First-principles data

amorphous SiO$_{2}$ (low density), one NH3 molecule, at one cell's bottleneck, in a ring of 9 Si and 9 O atoms, centred 2.26 Å from the nearest atom of the undisturbed glass, closest contact H to O 2.16 Å, at the transition state by r2SCAN+rVV10 (remark: the glass is a bond-switching model; a lower path may be missing) → harmonic wavenumber of the guest with the glass held still (highest mode) 3660 cm-1, harmonic wavenumber of the guest with the glass held still (2nd highest mode) 3600 cm-1, harmonic wavenumber of the guest with the glass held still (3rd highest mode) 3500 cm-1, harmonic wavenumber of the guest with the glass held still (4th highest mode) 1640 cm-1, harmonic wavenumber of the guest with the glass held still (5th highest mode) 1630 cm-1, harmonic wavenumber of the guest with the glass held still (6th highest mode) 1110 cm-1